First-principles data

With r²SCAN, we obtain for CaGa$_{2}$Zn (Cmcm) an average partial charge on calcium by Bader partitioning of 1.33 e, an average partial charge on zinc by Bader partitioning of -0.33 e and an average partial charge on gallium by Bader partitioning of -0.50 e. Calculations on Pb$_{3}$Th$_{5}$ (P6$_{3}$/mcm) with r²SCAN yield an average Bader volume of Th of 30.5 Å³ and an average Bader volume of Pb of 35.0 Å³. Calculations on ScTi4Pt5 (P4/mmm) with r²SCAN yield an enthalpy of formation of -1.01 eV atom⁻¹. Calculations on LaNpO$_{6}$Sc (P$\bar{3}$1c) with r²SCAN yield an effective mass of conduction electrons within the a–b plane of 24 m₀ and a m$_{e}$* along c of 44 m₀.